Task: estimate the PBEsol result for Si substituting for As (site 2 of 3) in In3Ga2AlAs6 in P-4m2 (1 in 12).
Answer: calculated HOMO-LUMO gap 0.000 eV

Q: What does PBE give for a neutral Sn vacancy in ordered Sn0.125Ge0.25Si0.625 in R3m (32-atom supercell) (remark: doubtful: the moment doesn't fit the electron count, so bands are partly filled on this k-mesh)?
A: The calculated HOMO-LUMO gap is 0.000 eV.

Q: What does WC give for a neutral Ge vacancy (site 2 of 3) in Ge5Si9 in C2 (28-atom supercell)?
A: The calculated HOMO-LUMO gap is 0.000 eV.

Task: estimate the GFN1-xTB (tight binding) result for a S-for-Ge substitution in wurtzite Si0.5Ge0.5 (1 in every 18 substituted).
Answer: calculated HOMO-LUMO gap 0.086 eV

Task: estimate the PBEsol result for a neutral N vacancy (site 6 of 8) in ordered Ge0.5Si2.5N4 in Pm (28-atom supercell).
Answer: calculated HOMO-LUMO gap 0.000 eV

Task: estimate the rev-vdW-DF2 result for a neutral Te-on-Sb antisite in BiSbSnTe4 in R3m (28-atom supercell).
Answer: calculated HOMO-LUMO gap 0.000 eV

Q: What does PBE+D4 give for a neutral Hg vacancy (next to 3 Se and 1 Te) in ordered Cd0.5Hg0.5Se0.75Te0.25 in Pm (32-atom supercell)?
A: The calculated HOMO-LUMO gap is 0.000 eV.

Q: What does PBE+D3(BJ) give for an In-for-Sb substitution (site 3 of 3) in BiSbTe2 in P3m1 (1 in every 9 substituted)?
A: The calculated HOMO-LUMO gap is 0.140 eV.